Calculated properties

Li2MgBr4 (Cmmm), (110) surface; r²SCAN+rVV10; γ_surf 0.27 J/m2
SnPtS (210) (P213); r2SCAN meta-GGA; γ_surf 1.06 J/m2